Simulation summary

TPSS run on NbC in F-43m, aluminum replacing niobium, 1 in every 16 substituted (remark: doubtful: it includes the strain energy of another functional's geometry) finished: ΔE_sub = 0.49 eV
PBE+D3(BJ) run on AgAlSe2 in I212121, cadmium replacing silver, doped at 1 in 8, biaxially strained by -1.5% in the (100) plane (remark: doubtful: it includes the strain energy of another functional's geometry) finished: ΔE_sub = 0.65 eV
PET-OMat-S (machine-learned potential) run on CoNi2S4 in I41/amd, Fe substituting for Co, 1 in 4 finished: ΔE_sub = 0.03 eV
DFT (PBEsol) run on YCu in Pm-3m, silver replacing copper, 1 in every 16 substituted finished: ΔE_sub = -0.16 eV
SevenNet-l3i5 (machine-learned potential) run on Al4CO4 in Cmc21, nitrogen replacing oxygen (site 3 of 3), 1 in every 16 substituted finished: ΔE_sub = 4.12 eV
optB88-vdW run on NbSiC2 in R3m, phosphorus replacing carbon (next to 3 Nb and 1 Si), 1 in every 14 substituted (remark: doubtful: it includes the strain energy of another functional's geometry) finished: ΔE_sub = 0.47 eV
optB88-vdW run on Ga3Al3N5P in P3m1, zinc replacing aluminum (site 2 of 3), 1 in every 9 substituted finished: ΔE_sub = 2.44 eV
PET-OMat-S (machine-learned potential) run on CaCo2As2 in I4/mmm, copper replacing cobalt, 1 in every 10 substituted finished: ΔE_sub = 0.52 eV
DFT (PBEsol) run on ordered Mg0.5Zn0.5S0.75Se0.25 in P3m1, chlorine replacing selenium, ε_biaxial = +1.6%, strain plane (0001) in the ordered-cell basis, doping level 1/4 finished: ΔE_sub = 1.19 eV
PET-OMat-S (machine-learned potential) run on GeSi3 in P3m1, Al substituting for Ge, under -1.5% of biaxial strain in the (0001) plane, 1 in 9 finished: ΔE_sub = 0.60 eV
DFT (PBE) run on InGaAl3N5 in R3m, Hg substituting for In, 1 in 4 finished: ΔE_sub = 2.92 eV
PET-OMat-S (machine-learned potential) run on GeSi3C3Sn in P3m1, antimony replacing germanium, 1 in every 4 substituted finished: ΔE_sub = 1.07 eV
DFT (PBE) run on Pb6S3SeTe2 in P2/m, In substituting for Pb (next to 4 S and 2 Te), 1 in 12 finished: ΔE_sub = 0.59 eV
DFT (PBEsol) run on Ru5Ir in R32, platinum replacing iridium, 1 in every 4 substituted finished: ΔE_sub = 0.28 eV
SevenNet-l3i5 (machine-learned potential) run on ordered Sn1.5Si1.5N4 in P-6, gallium replacing silicon, 1 in every 6 substituted finished: ΔE_sub = 2.39 eV
r2SCAN+D3(BJ)-ATM run on ordered InAs0.5Sb0.5 in P3m1, tin replacing antimony (site 1 of 3), 1 in every 9 substituted (remark: doubtful: it includes the strain energy of another functional's geometry) finished: ΔE_sub = 0.93 eV